{"compound": "tetragonal LaRhGa₆", "space_group": "P4/mmm", "system": "V_Rh⁰, pure-element reservoirs, 32-atom supercell", "method": "HSE06", "remark": "doubtful: it includes the strain energy of another functional's geometry", "energy of formation [eV]": 2.89}
{"compound": "monoclinic Ag₂NiCr₂Se₆", "space_group": "C2/m", "system": "V_Se⁰ (site 2 of 2), pure-element reservoirs, 33-atom supercell", "method": "r2SCAN+rVV10", "remark": "doubtful: it includes the strain energy of another functional's geometry", "energy of formation [eV]": 2.04}
{"compound": "CoCu3In6", "space_group": "P3m1", "system": "neutral Co interstitial, 30-atom cell, from the pure elements", "method": "PBEsol", "energy of formation [eV]": 0.84}
{"compound": "Sc2RhGa8", "space_group": "Cmmm", "system": "neutral Ga vacancy (site 3 of 3), 33-atom cell, from the pure elements", "method": "r2SCAN+D3(BJ)", "energy of formation [eV]": 1.36}
{"compound": "trigonal TiSn₃S₂Se₆", "space_group": "P3m1", "system": "Ti_Sn⁰ (site 2 of 3), pure-element reservoirs, 36-atom supercell", "method": "GAM", "remark": "doubtful: it includes the strain energy of another functional's geometry", "energy of formation [eV]": -1.25}
{"compound": "rhombohedral Mg₄Ag₃", "space_group": "R-3", "system": "Ag_Mg⁰ (next to 6 Ag and 2 Mg), 28-atom supercell, Ag-rich conditions", "method": "LAK", "remark": "doubtful: it includes the strain energy of another functional's geometry", "energy of formation [eV]": 0.04}
{"compound": "monoclinic HfPt₄S₄Se₆", "space_group": "C2/m", "system": "V_S⁰ (next to 2 Hf and 1 Pt), pure-element reservoirs, 30-atom supercell", "method": "rVV10", "energy of formation [eV]": 2.30}
{"compound": "Mo12PtSi3", "space_group": "Pmmm", "system": "neutral C interstitial, 32-atom cell, from the pure elements", "method": "PET-MAD-S 1.6 (machine-learned potential)", "energy of formation [eV]": 3.11}
{"compound": "monoclinic Sr₆AgIn", "space_group": "C2/m", "system": "Inᵢ⁰, pure-element reservoirs, 32-atom supercell", "method": "vdW-DF3-opt1", "remark": "doubtful: it includes the strain energy of another functional's geometry", "energy of formation [eV]": -0.70}
{"compound": "In7As5Sb2", "space_group": "Immm", "system": "neutral As vacancy (site 1 of 3), 28-atom cell, from the pure elements", "method": "PBEsol", "energy of formation [eV]": 0.24}
{"compound": "orthorhombic ordered ScSe₀.₂₅S₀.₇₅", "space_group": "Cmmm", "system": "V_Se⁰, pure-element reservoirs, 32-atom supercell", "method": "r2SCAN", "energy of formation [eV]": 3.83}
{"compound": "cubic Ca₆GeO₈", "space_group": "Fm-3m", "system": "V_Ca⁰, pure-element reservoirs, 30-atom supercell", "method": "SevenNet-0 (machine-learned potential)", "energy of formation [eV]": 7.95}
{"compound": "rhombohedral Pb₄S₂SeTe", "space_group": "R-3m", "system": "S_Se⁰, pure-element reservoirs, 32-atom supercell", "method": "PBEsol", "energy of formation [eV]": 0.00}
{"compound": "monoclinic ordered Ge₀.₇₅Si₀.₂₅", "space_group": "C2", "system": "Si_Ge⁰ (site 5 of 5), 24-atom supercell, Ge-rich conditions", "method": "AM05", "remark": "doubtful: it includes the strain energy of another functional's geometry", "energy of formation [eV]": -0.46}
{"compound": "tetragonal MgTi₄O₈", "space_group": "I-4m2", "system": "Mg_Ti⁰, pure-element reservoirs, 26-atom supercell", "method": "vdW-DF2", "remark": "doubtful: it includes the strain energy of another functional's geometry", "energy of formation [eV]": 0.01}
{"compound": "TiSn4S2Se8", "space_group": "P3m1", "system": "neutral Se-on-S antisite (site 1 of 2), 60-atom cell, from the pure elements", "method": "TM", "remark": "doubtful: it includes the strain energy of another functional's geometry", "energy of formation [eV]": 0.11}
{"compound": "Hf6MoAl", "space_group": "C2/m", "system": "neutral Hf-on-Al antisite, 32-atom cell, from the pure elements", "method": "HSE06", "remark": "doubtful: it includes the strain energy of another functional's geometry", "energy of formation [eV]": 2.88}
{"compound": "TiNi2Si6", "space_group": "P-3m1", "system": "neutral Ni vacancy, 36-atom cell, from the pure elements", "method": "OFR2", "remark": "doubtful: it includes the strain energy of another functional's geometry", "energy of formation [eV]": 2.26}
{"compound": "rhombohedral La₂Ru₃Ni", "space_group": "R-3m", "system": "Ru_La⁰, pure-element reservoirs, 24-atom supercell", "method": "PET-OMat-S (machine-learned potential)", "energy of formation [eV]": 2.65}
{"compound": "MgCd2Zn2O5", "space_group": "I-4m2", "system": "neutral Li interstitial, 50-atom cell, from the pure elements", "method": "r2SCAN+D3(BJ)", "energy of formation [eV]": -1.35}
{"compound": "Sc3InO2", "space_group": "Pmmn", "system": "neutral O vacancy, 24-atom cell, from the pure elements", "method": "r2SCAN+rVV10", "energy of formation [eV]": 6.56}
{"compound": "monoclinic Ti₄PdS₈", "space_group": "C2/m", "system": "Pdᵢ⁰, pure-element reservoirs, 26-atom supercell", "method": "rev-vdW-DF2", "remark": "doubtful: it includes the strain energy of another functional's geometry", "energy of formation [eV]": 0.12}
{"compound": "tetragonal Ba₂InGa₃Ge₄", "space_group": "P-4m2", "system": "V_Ge⁰ (site 3 of 3), pure-element reservoirs, 30-atom supercell", "method": "HSE06", "remark": "doubtful: it includes the strain energy of another functional's geometry", "energy of formation [eV]": 1.04}
{"compound": "hexagonal Zr₅Sb₃", "space_group": "P6₃/mcm", "system": "Sb_Zr⁰ (5-fold site), 48-atom supercell, Sb-rich conditions", "method": "LDA", "remark": "doubtful: it includes the strain energy of another functional's geometry", "energy of formation [eV]": -2.08}
{"compound": "tetragonal Cs₂BrClF₂", "space_group": "I4mm", "system": "V_Cs⁰ (site 1 of 2), pure-element reservoirs, 30-atom supercell", "method": "SevenNet-l3i5+D3(BJ) (machine-learned potential)", "energy of formation [eV]": 4.27}
{"compound": "hexagonal Y₂NiSi₃", "space_group": "P6/mmm", "system": "Ni_Si⁰, pure-element reservoirs, 24-atom supercell", "method": "HSE06", "remark": "doubtful: it includes the strain energy of another functional's geometry", "energy of formation [eV]": 1.29}
{"compound": "hexagonal CaNi₃Al₂", "space_group": "P6/mmm", "system": "V_Ni⁰, pure-element reservoirs, 36-atom supercell", "method": "PBEsol", "energy of formation [eV]": 1.59}
{"compound": "LaNiAgSi2", "space_group": "P4/nmm", "system": "neutral Ni vacancy, 30-atom cell, from the pure elements", "method": "PET-OMat-S (machine-learned potential)", "energy of formation [eV]": 2.18}
{"compound": "rhombohedral Ba₂Pt₆GaAs", "space_group": "R-3m", "system": "V_Pt⁰, pure-element reservoirs, 30-atom supercell", "method": "PBEsol", "energy of formation [eV]": 0.83}
{"compound": "Zr₂TaSnSe₈", "system": "Ta_Zr⁰ (site 1 of 2) in a sheet, pure-element reservoirs, 36-atom supercell", "method": "r2SCAN+SOC", "remark": "doubtful: it includes the strain energy of another functional's geometry", "energy of formation [eV]": 1.92}
{"compound": "triclinic AuCu₅Sn₄", "space_group": "P1", "system": "V_Cu⁰ (next to 2 Au, 3 Cu and 5 Sn), pure-element reservoirs, 30-atom supercell", "method": "HSE06", "remark": "doubtful: it includes the strain energy of another functional's geometry", "energy of formation [eV]": -0.34}
{"compound": "hexagonal CaLa₂Ag₆", "space_group": "P6/mmm", "system": "Agᵢ⁰, pure-element reservoirs, 27-atom supercell", "method": "HSE06", "remark": "doubtful: it includes the strain energy of another functional's geometry", "energy of formation [eV]": 0.29}